Simulation summary

Q: What does HSE06 ΔSCF on r2SCAN+rVV10 geometries give for a Hf atom (in C4H12HfO4; bonded to 4 O, and to O of the surface) of reacted Hf(OMe)4 (split into C3H9HfO3 (on O) and CH3O (on Si)) on amorphous SiO2 with 4.1 F per nm² (coverage 0.69 per nm²) (remark: its lab check passed, but had no case like this; one small patch, and a learned potential made the glass; the surface is metastable, as it has a lower form; its calibration, in a metal, may not carry over; other products may be lower; less sure for a transition metal in a compound)?
A: The core-level Hf 4f7/2 binding energy (from the vacuum level of the adsorbate-free surface, calibrated to one measured line) is 22.02 eV.

Task: estimate the r2SCAN result for TaN (Fm3̄m) (in tension along [100], other stresses relaxed) (remark: in r2SCAN the structure is unstable, or nearly so, even before it's strained).
Answer: strain energy (at 12.5% tensile strain) 173.0 meV/atom, strain energy (at 13.8% tensile strain) 194.9 meV/atom and strain energy (at 15% tensile strain) 216.0 meV/atom

Task: estimate the LAK on r2SCAN geometries result for a Ga atom (bonded to 4 O at 1.81 to 1.91 Å) in amorphous 4:1:1 indium-gallium-zinc oxide (defect-free, quenched sample 2) (remark: such values missed their lab check; a learned potential made the glass).
Answer: quadrupole coupling C_Q of ⁷¹Ga 17.3 MHz

Q: What does LDA give for polar orthorhombic (Pca21) Hf0.5Zr0.5O2 with Y on 12.5% of the cation sites and compensating vacancies on 3.12% of the O sites ((001) film at +2% biaxial strain, one quasi-random Hf14Zr14Y4O62 cell) (remark: not checked against measurements)?
A: The lattice constant a is 5.299 Å, the lattice constant b is 5.137 Å and the lattice constant c is 5.011 Å.